PBE+D4 predicts that copper indium ditelluride (C2/m) (-1% equibiaxial strain in (100)) has a DOS within ~0.2 eV of E_F of 0.622 states/eV per atom, a mean magnitude of the group velocity on the Fermi surface of 6.105 10⁵ m/s, an E(ε) − E(0) of 1.104 meV atom⁻¹ and an average in-plane stress (tensile positive) of -0.800 GPa.
DFT (PBEsol) predicts that NaTl (Fd-3m) (+2% biaxial strain in the (110) plane) has a DOS within ~0.2 eV of E_F of 0.437 states/eV per atom and a mean magnitude of the group velocity on the Fermi surface of 6.380 10⁵ m/s.
vdW-DF gives hcp iridium a DOS within ~0.2 eV of E_F of 1.323 states/eV per atom, a Hill-averaged shear modulus G_H of 115.4 GPa, a Young's modulus (Voigt–Reuss–Hill average) of 306.8 GPa and an E − E_fcc of 70.76 meV atom⁻¹. In the lab, Ir (Fm-3m) shows a Young's modulus of 524 GPa (bulk value). In the lab, Ir (fcc, Fm-3m) shows a shear modulus of 221 GPa.
DFT (PBE) gives Cr6Cu2CN (Fm-3m) (+3.6% equibiaxial strain in (111)) a DOS within ~0.2 eV of E_F of 1.386 states/eV per atom and an E(ε) − E(0) of 23.93 meV atom⁻¹.
DFT (PBE) predicts that CoB (Pnma) (remark: doubtful) has a DOS within ~0.2 eV of E_F of 0.217 states/eV per atom.
rev-vdW-DF2 predicts that NiAs-type platinum monobismuthide (P6_3/mmc) has a DOS within ~0.2 eV of E_F of 0.486 states/eV per atom and a mean magnitude of the group velocity on the Fermi surface of 8.710 10⁵ m/s.
DFT (PBEsol) predicts that MnFePd6 intermetallic (P4/mmm) has a DOS within ~0.2 eV of E_F of 0.724 states/eV per atom, a spin polarization P close to the Fermi level of -10.72 % and a maximum spin magnetic moment on a single atom of 3.717 Bohr magnetons.
optB88-vdW predicts that InVP2I2 (P-6m2) has a DOS within ~0.2 eV of E_F of 0.449 states/eV per atom.
r2SCAN+rVV10 predicts that Ag2InSn intermetallic (Cmmm) (remark: doubtful) has a DOS within ~0.2 eV of E_F of 0.279 states/eV per atom.
DFT (PBE) gives WGeSi (Cmcm) (uniaxially strained by +0.8% along [100]) (remark: doubtful) a DOS within ~0.2 eV of E_F of 0.142 states/eV per atom.
DFT (PBEsol) predicts that RhCo2Ni intermetallic (Pmm2) (+2.4% [010] uniaxial strain, lateral dimensions fixed) has a DOS within ~0.2 eV of E_F of 1.062 states/eV per atom, a spin polarization P close to the Fermi level of -45.26 % and a maximum spin magnetic moment on a single atom of 1.913 Bohr magnetons.
r2SCAN meta-GGA gives ZrRu2Nb2N5 (Imm2) a DOS within ~0.2 eV of E_F of 0.467 states/eV per atom.